Calculated properties

trigonal LaErAg2Si2 [P-3m1] by HSE06 hybrid DFT → net magnetic moment μ 0.5 μB/atom
orthorhombic Cr2Fe3Sn3 [Pmmm] by SevenNet-0 (machine-learned potential) → Hill-averaged shear modulus GH 28.97 GPa, Hill Young's modulus EH 78.92 GPa, ν_VRH 0.362, longitudinal sound velocity vl (polycrystalline) 3.975 km/s, transverse sound velocity vt of the polycrystalline aggregate 1.849 km/s, Debye temperature from elastic constants 249.3 K